According to r²SCAN molecular dynamics, the recoil ejection of MgF4 from the surface of MgO(100) after 2.8 per nm² O-to-2 F replacements on the bare surface (kick along the outward normal to the group MgF4 as a whole with ligands that it shared with its neighbours, which has 4 F-Mg bonds to the surface and whose Mg is outermost, 1.41 nm² cell at 0 K, one trajectory after a recoil of 17.76 eV) (remark: the fragment may still share charge with the slab where its flight was stopped) has a z(8.98 fs) − z(0) for MgF₄ of 0.510 Å, a z(19.59 fs) − z(0) for MgF₄ of 1.07 Å, a z(28.74 fs) − z(0) for MgF₄ of 1.51 Å, a z(40.22 fs) − z(0) for MgF₄ of 2.01 Å and a z(54.34 fs) − z(0) for MgF₄ of 2.58 Å.

According to HSE06 hybrid DFT, tetragonal (P42/nmc) HfO₂ co-doped with La on 12.5% and Si on 6.25% of the cation sites, with compensating vacancies on 3.12% of the O sites (zero pressure, one Hf₂₆La₄Si₂O₆₂ SQS) (remark: the same calculation in r2SCAN+rVV10 missed its lab check; the tetragonal cell is distorted, and is tetragonal only on average) has a mean static dielectric constant at fixed strain of 25.3, a lowest principal static κ at fixed strain of 22.6, an intermediate principal clamped static permittivity ε^S of 26.6 and a largest principal static ε_r at constant strain of 26.9.